First-principles data

Task: estimate the HSE06 (relaxed in HSE06) result for F on O's site in amorphous InGaZnO4 (cooled at 270 K/ps) (at an O site originally bonded to Ga at 1.80 Å, In at 2.16 Å, In at 2.17 Å) (remark: a learned potential made the glass; not checked against measurements; one site in one model).
Answer: transition level (1+/1−) below E<sub>c</sub> -0.20 eV